Calculated properties

Compound & Symmetry & System & Method & Remark & Result \\
\hline
wet-etch step in which F⁻(aq) cleaves the Ge-Ge bond of GeH(GeH$_3$)(SiH$_3$)-GeH$_3$ (cluster model of SiGe) & - & 3 further explicit waters, etchant at 1 mol/L, direct path with no adduct & LC-ωPBE-D3(BJ)/SMD//B3LYP-D4 & this method missed its lab check & Gibbs energy of the reactant complex relative to the separated reactants (25 °C) 33.8 kJ/mol; Gibbs energy of the intermediate relative to the separated reactants (with the bond broken and a new group on the center, 25 °C) 162.6 kJ/mol; Gibbs energy of the second transition state relative to the separated reactants (Ge-O forms and H transfer, 25 °C) 178.3 kJ/mol; Gibbs energy of the product complex relative to the separated reactants (25 °C) 78.2 kJ/mol \\
α-quartz SiO$_2$ & P3$_2$21, no. 154 & C replacing Si paired with B replacing Si, in its lowest form at each charge & r2SCAN meta-GGA & the pair may not be bound; its two charges lie on unlike sites or axes; not checked against measurements & transition level above valence band (0/-1) 2.30 eV; pressure coefficient of the transition level's height above the valence band (0/-1) -206 meV/GPa; pressure coefficient of the transition level's depth below the conduction band (0/-1) 299 meV/GPa \\
MoO(CH$_3$)F$_3$_ads on molybdenum (110) & - & - & rev-vdW-DF2 & some starts fell apart, so it may be short-lived & longest C-H bond length within the adsorbate 1.16 Å; longest Mo-F bond length within the adsorbate 2.15 Å; Mo-O bond length within the adsorbate 2.12 Å \\
wurtzite GaN co-doped with Li (2.08% of cation sites) and Hf (4.17% of cation sites) & - & stress-free, one quasi-random Ga45Hf2LiN48 cell, single domain & r2SCAN+rVV10 & this method missed its lab check & piezoelectric constant d33 3.5 pm/V; piezoelectric constant d31 -1.7 pm/V; piezoelectric constant d15 -3.3 pm/V; piezoelectric constant d33,f of a clamped film (along c) 2.54 pm/V \\
amorphous oxide with a metal composition of In:Ga:Zn = 3:1:1 & - & O atom (bonded to 3 In and 1 Ga; to 2 In and 1 Ga without the defect; 2.85 Å from the defect) at an O vacancy (charge 0; the missing O was bonded to 3 In and 1 Ga; nearest metals In at 2.1 Å, In at 2.1 Å, Ga at 2.2 Å, In at 2.4 Å and In at 2.6 Å) & r2SCAN meta-GGA & such values missed their lab check; a learned potential made the glass; it may ionize in a larger cell & quadrupole coupling C_Q of ¹⁷O 1.93 MHz; field-gradient asymmetry η 0.15 \\
intermediate of the gas-phase silylation Rh(C2H4)2(acac) + Si2H6 → Rh(C2H4)2(SiH3) + SiH3OC(CH3)(CHC(CH3)(O)) & - & singlet, whose only reacting bonds are the old Rh-O and the new Rh-Si; acac: acetylacetonate & ωB97X-D3(BJ) & - & Si-O distance (bond that the reaction forms) 2.78 Å; Si-O Mayer bond order (bond that the reaction forms) 0.00 \\
β-Si3N4(0001) with 6.0 OH and 6.0 NH per nm² & - & ordered monolayer of the aminosilane C10H17NSi (O-H* + R-SiMe2(NMe2) → O-SiMe2R* + HNMe2, R = phenyl), 2 molecules per nm², 1 per cell & optB88-vdW on rev-vdW-DF2 geometries & this kind of calculation missed its lab check; such changes were mostly too negative & change in work function on coating (the step in the vacuum level, with no band bending) -1.11 eV \\
5-layer stack of WSe2 in AbA BcB AbA BcB CbC stacking & - & sites lettered from the bottom, anions in capitals & optB86b-vdW & not checked against measurements & spacing between the facing atomic planes of layers 1 and 2 (from the bottom) 3.197 Å; spacing between the facing atomic planes of layers 2 and 3 (from the bottom) 3.199 Å; spacing between the facing atomic planes of layers 3 and 4 (from the bottom) 3.199 Å; spacing between the facing atomic planes of layers 4 and 5 (from the bottom) 3.187 Å \\
H-passivated Si(100)-2×1 with each dimer atom bonded to one H & - & reaction TiI4 → TiI3* + I* (opening one of the surface's Si-Si bonds), 1.18 nm² cell & HSE06-D3(BJ)//r2SCAN+rVV10 & not checked against measurements & reaction energy (from the separated reactants to the adsorbed products) -0.04 eV \\
RuO$_4$ on an initially clean (110) surface of RuAl & - & coverage 1.00 per nm², intact & vdW-DF2 & partly dissociated, with a bond stretched by over 18%; at best metastable, as a reacted form is lower in r2SCAN+rVV10 & shortest bond from adsorbate Ru to surface Al 2.41 Å \\
gas-phase protolysis Cu(Me-amd) + N2H4 → Cu(NH2NH) + HMe-amd & - & HMe-amd: N,N'-dimethylacetamidine, Me-amd: N,N'-dimethylacetamidinate & ωB97X-D3(BJ) & - & Cu-N distance (new bond in the first product) 1.84 Å; Cu-N Mayer bond order (new bond in the first product) 1.08; Hirshfeld charge on the Cu in the first product 0.32 e; H-N distance (new bond in the second product) 1.00 Å; H-N Mayer bond order (new bond in the second product) 0.97 \\
CH$_3$CH(CH$_3$)OH(ads) → CH$_3$C(CH$_3$)OH(ads) + H(ads) on the Ir(111) surface & - & - & rev-vdW-DF2 & not checked against measurements & reaction energy (each species adsorbed separately) -0.17 eV \\
InP (F-43m) with Sn on 3.7% of the In sites (7.3×10²⁰ cm⁻³) & - & periodic array of neutral dopants, at the undoped r2SCAN+rVV10 lattice, no spin-orbit coupling & r2SCAN meta-GGA & not checked against measurements & shift of the valence band edge on doping (aligned at the host's cores) -0.037 eV; spectral weight kept by the valence band edge 99 %; share of the valence band edge on Sn 0.5 %; shift of the conduction band edge on doping (aligned at the host's cores) -0.158 eV; spectral weight kept by the conduction band edge 84 %; share of the conduction band edge on Sn 7.8 % \\
amorphous InGaZnO4 (cooled at 270 K/ps) & - & O atom (neighbours Ga at 1.82 Å (which has 3 O), Ga at 1.84 Å (4 O), Zn at 1.99 Å (4 O); 3.02 Å from the defect) at an O vacancy (charge +1; the missing O was bonded to 1 In, 1 Ga and 1 Zn; nearest metals Zn at 1.7 Å, Ga at 2.1 Å, In at 2.5 Å, Ga at 3.2 Å and Ga at 3.5 Å) & r2SCAN meta-GGA & not checked against measurements; a learned potential made the glass; this form is never the stable one in HSE06 & isotropic ¹⁷O hyperfine coupling -20.0 MHz; principal ¹⁷O hyperfine value (smallest in size) -8.5 MHz; principal ¹⁷O hyperfine value (middle in size) -8.8 MHz; principal ¹⁷O hyperfine value (largest in size) -42.7 MHz \\
gaseous Te(vinyl)2 & - & name: divinyltellurium & B2GP-PLYP-D3(BJ)//ωB97X-D3(BJ) & not checked against measurements & vertical ionization energy 7.73 eV; adiabatic ionization energy 7.60 eV \\
adsorbate-free Rh (111) facet & - & O atom (bonded to H and C, and to Rh of the surface; donating an H bond to O) of intact adsorbed hexafluoroacetylacetone (enol), coverage 1.01 per nm² & r2SCAN ΔSCF on r2SCAN+rVV10 geometries & not checked against measurements & core-level O 1s binding-energy shift (relative to O bonded to H and C in gaseous Hhfac, after adding the adsorbate-free surface's work function) -2.98 eV; initial-state part of the O 1s shift (relative to O bonded to H and C in gaseous Hhfac, after adding the adsorbate-free surface's work function) -0.11 eV; final-state (screening) part of the O 1s shift (relative to O bonded to H and C in gaseous Hhfac, after adding the adsorbate-free surface's work function) -2.87 eV \\
amorphous HfO2 with 6.7 OH per nm² & - & surface Hf atom (bonded to 6 O, and to S of the adsorbate; 3.3 Å below the adsorbate-free surface's top heavy atom) beside intact adsorbed EtSH, coverage 0.84 per nm² & HSE06 ΔSCF on r2SCAN+rVV10 geometries & its lab check passed, but had no case like this; one small patch, and a learned potential made the glass; its calibration, in a metal, may not carry over; less sure for a transition metal in a compound & core-level Hf 4f7/2 binding energy (from the vacuum level of the adsorbate-free surface, calibrated to one measured line) 20.73 eV \\
ZB GaAs & - & Li replacing Ga, charge -2, atom: As with 3 Ga at 2.40 to 2.41 Å and 1 Li at 2.42 Å, 2.4 Å from the defect & r2SCAN meta-GGA & - & Bader charge of As (ground state) -0.77 e; change in the Bader charge of As (from the perfect crystal) -0.10 e \\
3C-SiC & F-43m & B on C's site next to B on Si's site, in its lowest form at each charge & DD-r2SCAN & not checked against measurements & lowest principal value of the elastic dipole (positive if it expands the crystal) (charge +1, Fermi level at the valence band top) -5.0 eV; middle principal value of the elastic dipole (positive if it expands the crystal) (charge +1, Fermi level at the valence band top) 0.7 eV; highest principal value of the elastic dipole (positive if it expands the crystal) (charge +1, Fermi level at the valence band top) 2.6 eV \\
perovskite SrTiO3 with 2 Y for Sr and 1 Sr vacancy in 8 formula units & - & lowest arrangement found, stress-free, space group Pmm2, pseudocubic axes a ≤ b ≤ c & DFT-LDA & not checked against measurements & lattice constant a 3.801 Å; lattice constant b 3.802 Å; lattice constant c 3.910 Å; volume per formula unit 56.49 Å³; mean bond angle at the anions that join octahedra 160.6 degrees \\
bare (110) face of tungsten & - & reaction [S]* + Hf(OtBu)4 → OtBu* + [S]Hf(OtBu)3* (Hf(OtBu)4 = tetrakis(tert-butoxo)hafnium) at a full inhibitor layer of butanethiol (bound by BuSH → C4H9* + S* + ½ H2; 2.7 per nm²), less one molecule per cell,, 1.48 nm² cell, gas at 10 Pa & transition-state theory on r2SCAN+rVV10 & not checked against measurements; from a constrained structure, not a true saddle; the product can fall back, so it assumes a further step that takes 1 s; the separated products may be too high; with estimated vibrations & log10 of the net rate per site in s⁻¹, ignoring competing reactions (150 °C) -13.8; log10 of the net rate per site in s⁻¹, ignoring competing reactions (250 °C) -15.4; log10 of the net rate per site in s⁻¹, ignoring competing reactions (350 °C) -16.4 \\
gas-phase dissociative ionization e⁻ + NiCpF → NiF⁺ + Cp + 2 e⁻ & - & - & B2GP-PLYP-D3(BJ)//ωB97X-D3(BJ) & not checked against measurements & thermochemical threshold energy at 0 K 12.81 eV \\
MgO & Fm-3m & C on O's site, neutral, 2 unpaired electrons & HSE06 hybrid DFT & - & distance from C to Mg (the 6 nearest Mg) 2.17 Å; stretching force constant between C and Mg (the 6 nearest Mg) 4.2 eV/Å² \\
wurtzite CdSe & - & Al replacing Cd & r2SCAN+rVV10 with HSE06 band edges + a hydrogenic model with r2SCAN's band mass & spin-orbit coupling matters here, and is left out; this method missed its lab check & transition level above valence band (+1/0) 1.57 eV; transition level below conduction band (+1/0) 0.02 eV \\